First-principles data

Ta₂NbAsO₁₀ (space group Pm)
functional: PBE
mean distance from the As site to its 5 nearest neighbours: 1.877 Å